orthorhombic Ti$_2$Ru$_7$ [Fmmm, no. 69] (under uniaxial strain of +0.5% in the [001] direction) was studied in r2SCAN, where its longest distance from Ti to its first shell of neighbours equals 3.227 Å and its mean transverse strain equals -0.167 %.
Within r2SCAN, monoclinic Ga$_3$Al$_2$N$_4$P [Cm, no. 8] is found to have a theoretical band gap of 0.77 eV.
Within PBEsol+DMFT, tetragonal CuMn$_2$InS$_4$ [I$\bar{4}$2m, no. 121] (at the lattice parameters of CuMn$_2$InSe$_4$) is found to have a largest lasting moment of a d shell in the paramagnet of 4.837 μB and a largest instantaneous moment of a d shell of 4.854 μB.
Within PBEsol, Ca2HfSe4 [I4/mmm] is found to have a density of states within about 0.2 eV of the Fermi level of 0.089 states/eV per atom.
Within PBEsol, TaRhNi4 [F-43m] (-2% biaxial strain in the (111) plane) is found to have a density of states within about 0.2 eV of the Fermi level of 1.076 states/eV per atom, an energy relative to the unstrained cell of 14.62 meV/atom and a mean in-plane stress, positive in tension of -10.36 GPa.
Within DD-RSH-CAM, Ba3ZrTi2O9 [P-3m1] is found to have a theoretical smallest direct gap of 4.744 eV.
Within MACE-MPA-0 (machine-learned potential), V5MnOs4 [P4/mmm] is found to have an elastic constant C44 of 115.2 GPa, a Poisson's ratio (Hill average) of 0.328, a longitudinal speed of sound in a polycrystal of 5.464 km/s, a transverse speed of sound in a polycrystal of 2.763 km/s and an elastic Debye temperature of 388.7 K.
orthorhombic Ti$_2$CrCoPt$_2$Al$_2$ [F222, no. 22] was studied in PBEsol+DMFT, where its largest lasting moment of a d shell in the paramagnet equals 0.505 μB, its largest instantaneous moment of a d shell equals 1.882 μB and its mass enhancement of the quasiparticles equals 1.493.
Within PBEsol, hexagonal Cu$_6$Sn$_2$BiSb [P$\bar{6}$m2, no. 187] is found to have a formation energy of 0.17 eV/atom.
Within r2SCAN, MoGa2SbO8 [Cmmm] (remark: not the ground state) is found to have a largest spin moment on one atom of 0.875 μB.
Within LDA, Mg2Ti4CN [P-3m1] (on the lattice of Mg2Zr4CN) is found to have a density of states within about 0.2 eV of the Fermi level of 0.936 states/eV per atom.
Within HSE06+D3(BJ), monoclinic C$_{14}$H$_8$S$_6$ [P2$_1$/c, no. 14] (at p = 4 GPa) (remark: doubtful: the cell isn't fully relaxed; without LO-TO splitting) is found to have a highest zone-center phonon of 3342 cm-1.